{"compound": "4H-silicon carbide", "system": "Li substitutional on C, 4H, C k site, +1 charge state, off-center Li, resembling a vacancy–interstitial pair, free-carrier scattering neglected, defect concentration 1×10²⁰ cm⁻³", "method": "PBEsol (partly with r²SCAN force constants) + T-matrix and Boltzmann transport", "remark": "the same calculation in r2SCAN missed its lab check on dopants that give free carriers; from a small supercell, whose images affect the defect strongly; sensitive to a small gap between the defect's levels", "average defect scattering rate of 2 THz phonons from mass contrast alone [ns⁻¹]": 0.0026, "average defect scattering rate of 3 THz phonons from mass contrast alone [ns⁻¹]": 0.013, "average defect scattering rate of 4 THz phonons from mass contrast alone [ns⁻¹]": 0.042, "average defect scattering rate of 6 THz phonons from mass contrast alone [ns⁻¹]": 0.23, "average defect scattering rate of 8 THz phonons from mass contrast alone [ns⁻¹]": 0.92, "average defect scattering rate of 12 THz phonons from mass contrast alone [ns⁻¹]": 1.3}